First-principles data

Compound & Case & Method & Remark & Areal density of contacts from the film's O to the electrode's Mo [per nm²] & Shortest length of contacts from the film's O to the electrode's Mo [Å] & Mean length of contacts from the film's O to the electrode's Mo [Å] & Areal density of contacts from the film's Hf to the electrode's Mo [per nm²] & Shortest length of contacts from the film's Hf to the electrode's Mo [Å] & Mean length of contacts from the film's Hf to the electrode's Mo [Å] \\
\hline
short-circuited Mo(110)/Pca2_1-HfO2(001)/Mo(110) heterostructure & 8 cation planes thick, bcc Mo strained to fit the film, abrupt single-domain model, polarization counted from cubic fluorite, with 1/2 O added for each outermost cation at its top interface, polarized away from the top interface, at the interface that the polarization points away from & r2SCAN+rVV10 & not checked against measurements & 29.3 & 2.05 & 2.18 & 22.9 & 3.04 & 3.52 \\